Calculated properties

Q: What does r²SCAN with spin–orbit coupling give for orthorhombic Co3RhPt4 in #51?
A: The MAE density is 5.52 MJ/m³, the magnetic anisotropy ΔE is 1.3 meV per magnetic atom, the μ₀H_K is 15 T, the magnetic hardness parameter κ is 2.87, the BH_max limit is 167 kJ/m³ and the total spin magnetisation (μ₀M_spin) is 0.92 T.

Q: What does DFT (r2SCAN) give for ZrTaCr in Imma?
A: The density of states at the Fermi level with spin-orbit coupling is 1.04 per eV per atom and the spin-orbit-corrected cohesive energy E_coh is 5.46 eV/atom.

Q: What does DFT (r2SCAN) give for trigonal Y3AgGa2 in #164?
A: The gallium 4p occupation number per atom is 2.4 and the mean energy of the filled gallium 4p states measured from the Fermi level is -1.89 eV.

Q: What does DFT (r2SCAN) give for trigonal BaPbTeO6 in #149?
A: The avg. Bader charge (Ba) is 1.72 e, the avg. Bader charge (Pb) is 2.16 e, the avg. Bader charge (Te) is 3.38 e and the avg. Bader charge (O) is -1.21 e.

Task: estimate the DFT (r2SCAN) result for orthorhombic La4IrGe3 in #25.
Answer: lanthanum 5d occupation number per atom 2.1, mean energy of the filled lanthanum 5d states measured from the Fermi level -1.96 eV, lanthanum 4f occupation number per atom 0.2, mean energy of the filled lanthanum 4f states measured from the Fermi level -1.58 eV, iridium 5d occupation number per atom 8.0 and mean energy of the filled iridium 5d states measured from the Fermi level -2.48 eV

Q: What does DFT (r2SCAN) give for monoclinic Ti3Fe2Pd2As4 in #6?
A: The mean Ti Bader volume is 10.4 Å3, the mean Fe Bader volume is 12.4 Å3, the mean Pd Bader volume is 18.0 Å3 and the mean As Bader volume is 21.0 Å3.

Task: estimate the DFT (r2SCAN) result for orthorhombic ScNbB4 in #71.
Answer: Sc-3d N(EF) per eV per Sc atom 0.17, Nb-4d N(EF) per eV per Nb atom 0.40 and B-2p N(EF) per eV per B atom 0.045

Q: What does DFT (r2SCAN) give for RbCoOsP2 in I-4m2?
A: The density of states at the Fermi level with spin-orbit coupling is 0.32 per eV per atom and the spin-orbit-corrected cohesive energy E_coh is 4.55 eV/atom.